DFT results

amorphous oxide with a metal composition of In:Ga:Zn = 1:3:6, Zn atom (bonded to 4 O; 3.90 Å from the defect) at an O vacancy holding one H (charge +1; as H on metal; the missing O was bonded to 2 Ga and 2 Zn; nearest metals Zn at 1.8 Å, Ga at 1.9 Å, Ga at 2.4 Å, Zn at 2.4 Å and Ga at 3.5 Å) / r2SCAN (remark: not checked against measurements; a learned potential made the glass; without the cell's charged background, about 0.2 eV higher per unit of positive charge; with the core hole its sign may differ) / Zn 1s binding energy shift in the initial-state approximation, relative to the Zn mean in the pristine film 0.14 eV / initial-state contribution to the Zn 1s binding energy shift, referenced to the same atom with no defect present -0.08 eV
amorphous Ga-Zn oxide (Ga:Zn = 1:2), Zn atom (with a share of the trapped electrons; neighbours O at 1.97, 2.09 and 2.10 Å; nearest metal Zn at 2.43 Å; 1.48 Å from the defect) at an O vacancy with one H 2.6 Å away (charge -1; as H on metal; the missing O was bonded to 4 Zn; the metals nearest to the vacant site are Zn at 1.5 Å, Zn at 1.6 Å, Zn at 1.8 Å, Zn at 2.1 Å and Zn at 3.5 Å) / r2SCAN (remark: not checked against measurements; a learned potential made the glass; metals trap two of the electrons, and in HSE06 such forms are almost never as stable as charge +1; without the cell's charged background, about 0.2 eV higher per unit of positive charge; with the core hole its sign may differ) / Zn 1s binding energy shift in the initial-state approximation, relative to the Zn mean in the pristine film 0.70 eV / initial-state contribution to the Zn 1s binding energy shift, referenced to the same atom with no defect present 0.64 eV
amorphous In-Zn-O with In:Zn = 1:5, Zn atom (bonded to 4 O and 1 H; to 4 O without the defect; 1.89 Å from the defect) at an O vacancy with one H 3.5 Å away (charge -1; as H on metal; the missing O was bonded to 1 In and 3 Zn; the metals nearest to the vacant site are In at 1.6 Å, Zn at 1.9 Å, Zn at 2.6 Å, Zn at 2.6 Å and Zn at 3.0 Å) / r2SCAN (remark: not checked against measurements; a learned potential made the glass; metals trap two of the electrons, and in HSE06 such forms are almost never as stable as charge +1; includes a lasting rearrangement of the glass; without the cell's charged background, about 0.2 eV higher per unit of positive charge; with the core hole its sign may differ) / Zn 1s binding energy shift in the initial-state approximation, relative to the Zn mean in the pristine film 0.16 eV / initial-state contribution to the Zn 1s binding energy shift, referenced to the same atom with no defect present 0.04 eV